DFT results

Q: What does vdW-DF3-opt1 give for Ga2PbNi2 (space group P63/mmc, #194)?
A: The DOS within ~0.2 eV of EF is 0.417 states/eV per atom.